formula  case  theory  remark  ¹⁷O Fermi contact term [MHz]  ¹⁷O HFC tensor principal value of least magnitude [MHz]  principal value of A(¹⁷O) with the second-largest magnitude [MHz]  ¹⁷O hyperfine coupling A_zz (largest-magnitude principal value) [MHz]
amorphous InGaZnO₄  O atom (neighbours Ga at 1.87 Å (which has 5 O), Zn at 2.03 Å (4 O), In at 2.13 Å (5 O); 3.3 Å from the defect) at an O vacancy (charge +1; the missing O was bonded to 3 In and 1 Zn; nearest metals In at 2.1 Å, In at 2.3 Å, In at 2.4 Å, Zn at 2.4 Å and Zn at 3.0 Å)  r²SCAN  not checked against measurements; a learned potential made the glass; it may ionize in a larger cell; this form is never the stable one in HSE06  -41.4  -30.5  -30.8  -63.0